DFT-LDA predicts that tetragonal CaTiPt2In (I-4m2) has a volume of 19.8 Å3/atom. DFT-LDA gives trigonal HfZrTiN3 (P-3m1) (remark: doubtful: it includes the strain energy of another functional's geometry) an E_form of -2.15 eV atom⁻¹. r2SCAN+SOC gives orthorhombic Ir6Zn3AlGa2 (Immm) an E_form of -0.46 eV atom⁻¹. r2SCAN+SOC gives monoclinic GeSiC (Cm) a density of electronic states g(E) within roughly 0.2 eV on either side of the Fermi level of 0.091 states/eV per atom. PET-OMat-S (machine-learned potential) gives hexagonal Ag2LiSb (P63/mmc) a volume of 20.7 Å3/atom. GGA-PBEsol predicts that LaIrH6 (R-3m) (+2.4% biaxial strain in the (11-20) plane) has a volume of 9.3 Å3/atom. r2SCAN+SOC gives rhombohedral BaPdAu2 (R-3m) an E_form of -0.58 eV atom⁻¹. AFQMC predicts that CaPbF6 (R-3) has a cohesive energy of the solid of 4.189 eV atom⁻¹. optPBE-vdW predicts that monoclinic InSbS4 (P2/m) (uniaxially strained by -1% along [010]) has a lowest ω_opt(Γ) (< 0 if imaginary) of 67.05 cm-1. PET-MAD-S 1.6 (machine-learned potential) predicts that monoclinic NaC2N2Br (C2/m) has an E_form of 0.04 eV atom⁻¹. GGA-PBEsol gives tetragonal Ca2Y4PtAu5 (I4/mmm) a volume of 22.3 Å3/atom. HSE06 hybrid DFT gives monoclinic BaZrSiO5 (C2/c) a calculated band gap of 5.68 eV. rev-vdW-DF2 gives tetragonal Li2In (I4/mmm) a density of electronic states g(E) within roughly 0.2 eV on either side of the Fermi level of 0.266 states/eV per atom and an average vF of 9.803 10⁵ m/s. HSE06+BSE predicts that La2YLuO6 (P21/c) (remark: doubtful) has an electron–hole binding energy of the lowest direct excitonic state of 0.543 eV, an optical gap (lowest bright exciton) of 5.851 eV and a real part of the complex refractive index at 589 nm with excitonic effects of 2.073. HSE06 hybrid DFT predicts that monoclinic In4N2PAs (Pm) (strained +4.5% in shear between [010] and [001]) has a calculated band gap of 0.00 eV. GGA-PBEsol gives tetragonal Mg2IrPtCu4 (I4/mmm) a lowest ω_opt(Γ) (< 0 if imaginary) of 65.12 cm-1.